monoclinic hafnium oxide, W interstitial, total magnetic moment 0 μB for q = +6 and 1 μB for q = +5
functional: DD-r2SCAN
remark: an unsure charge correction
mass-weighted displacement ΔQ between the charge states (+6/+5): 2.28 amu^½ Å
largest displacement of an atom between the charge states (+6/+5): 0.11 Å

cubic scandium oxide (Ia3̄), N at the O position, total magnetic moment 2 μB for q = +3 and 1 μB for q = +2
functional: DD-r2SCAN
remark: one charge is never the lowest (negative U)
mass-weighted displacement ΔQ between the charge states (+3/+2): 1.86 amu^½ Å
largest displacement of an atom between the charge states (+3/+2): 0.16 Å

4H-SiC (P63mc), vanadium (V, which isn't a vacancy) on Si's site next to a vacancy of Si, on the hexagonal site of Si and the quasi-cubic site of Si, net spin 2 μB at charge -1 and 1 μB at charge -2
functional: DD-r2SCAN
remark: the spin is unsure
mass-weighted displacement ΔQ between the charge states (-1/-2): 1.21 amu^½ Å
largest displacement of an atom between the charge states (-1/-2): 0.10 Å

an O vacancy near the interface of SiO2 on the polar faces of 4H-SiC (model 3), 2.7 Å into the amorphous SiO2 from interface 1, the Si face, (0001), of 4H-SiC against SiO2, at a site bonded to 2 Si
functional: HSE
remark: one site in one model; a metastable level; this method missed its lab check; includes rebonding
mass-weighted displacement ΔQ between the charge states (+1/0): 9.1 amu^½ Å

rutile GeO2 (P42/mnm), Cu on Ge's site, net spin 3 μB at charge 0 and 2 μB at charge -1
functional: HISS
mass-weighted displacement ΔQ between the charge states (0/-1): 2.36 amu^½ Å
largest displacement of an atom between the charge states (0/-1): 0.19 Å

w-aluminum nitride, H-Mg pair (Hᵢ–Mg_Al), total magnetic moment 1 μB for q = -1 and 0 μB for q = -2
functional: r²SCAN
remark: one charge is never the lowest (negative U); the pair isn't bound at some charges
mass-weighted displacement ΔQ between the charge states (-1/-2): 1.46 amu^½ Å
largest displacement of an atom between the charge states (-1/-2): 0.29 Å

hexagonal gallium nitride, vacancy-Mg pair (V_N–Mg_Ga), total magnetic moment 0 μB for q = +2 and 1 μB for q = +1
functional: HSE
remark: one charge is never the lowest (negative U)
mass-weighted displacement ΔQ between the charge states (+2/+1): 3.78 amu^½ Å
largest displacement of an atom between the charge states (+2/+1): 0.25 Å

beta-Si3N4 (P63/m), Ge on Si's site next to interstitial H, net spin 1 μB at charge -2 and 0 μB at charge -3, in a metastable form at charge -2
functional: r²SCAN
remark: it has rearranged away from the named sites; one charge is never the lowest (negative U); the pair isn't bound at some charges
mass-weighted displacement ΔQ between the charge states (-2/-3): 3.45 amu^½ Å
largest displacement of an atom between the charge states (-2/-3): 0.51 Å

diamond cubic silicon (Fd3̄m), Pt interstitial, total magnetic moment 1 μB for q = +1 and 0 μB for q = 0
functional: HSE
mass-weighted displacement ΔQ between the charge states (+1/0): 1.20 amu^½ Å
largest displacement of an atom between the charge states (+1/0): 0.08 Å

hexagonal lanthanum oxide, interstitial O, net magnetization 0 μB (q = 0), 1 μB (q = -1), metastable geometry for q = 0
functional: r²SCAN
remark: one charge is never the lowest (negative U)
mass-weighted displacement ΔQ between the charge states (0/-1): 6.12 amu^½ Å
largest displacement of an atom between the charge states (0/-1): 0.90 Å

beta-gallium oxide, vacancy-C pair (V_O–C_O), 3-fold Ga-coordinated O site (mean distance 1.91 Å) and 4-fold Ga-coordinated O site (mean distance 2.01 Å), total magnetic moment 0 μB for q = +2 and 1 μB for q = +1, metastable configuration for q = +2
functional: HISS
remark: one charge is never the lowest (negative U)
mass-weighted displacement ΔQ between the charge states (+2/+1): 1.95 amu^½ Å
largest displacement of an atom between the charge states (+2/+1): 0.11 Å

alpha-quartz silica (P3₂21), H-C pair (Hᵢ–C_Si), net magnetization 0 μB (q = +1), 1 μB (q = 0), metastable geometry for q = +1
functional: DD-r2SCAN
remark: it has rearranged away from the named sites; one charge is never the lowest (negative U)
mass-weighted displacement ΔQ between the charge states (+1/0): 2.93 amu^½ Å
largest displacement of an atom between the charge states (+1/0): 0.61 Å

diamond (carbon), H-Mg pair (Hᵢ–Mg_C), total magnetic moment 2 μB for q = +1 and 1 μB for q = 0
functional: HISS
mass-weighted displacement ΔQ between the charge states (+1/0): 0.66 amu^½ Å
largest displacement of an atom between the charge states (+1/0): 0.20 Å

IGZO (P2/m), vacancy-Al pair (V_In–Al_Zn), ordered-cation cell, In site, coordination number 6 (O), d_avg = 2.19 Å, M = 1 μB (q = -1), M = 0 μB (q = -2)
functional: r²SCAN
mass-weighted displacement ΔQ between the charge states (-1/-2): 1.55 amu^½ Å
largest displacement of an atom between the charge states (-1/-2): 0.09 Å

periclase (magnesium oxide), Os at the Mg position, total magnetic moment 1 μB for q = +1 and 0 μB for q = 0
functional: r²SCAN
mass-weighted displacement ΔQ between the charge states (+1/0): 1.04 amu^½ Å
largest displacement of an atom between the charge states (+1/0): 0.09 Å

monoclinic ZrO2 (P21/c), Se on O's site, on the O site with 3 Zr neighbours at a mean 2.09 Å, net spin 1 μB at charge +1 and 0 μB at charge 0
functional: HISS
remark: it has rearranged away from the named sites; one charge is never the lowest (negative U)
mass-weighted displacement ΔQ between the charge states (+1/0): 3.15 amu^½ Å
largest displacement of an atom between the charge states (+1/0): 0.28 Å

sapphire (alumina), N interstitial, total magnetic moment 0 μB for q = +3 and 1 μB for q = +2
functional: HSE
remark: the same atoms are lower as another defect
mass-weighted displacement ΔQ between the charge states (+3/+2): 3.94 amu^½ Å
largest displacement of an atom between the charge states (+3/+2): 0.56 Å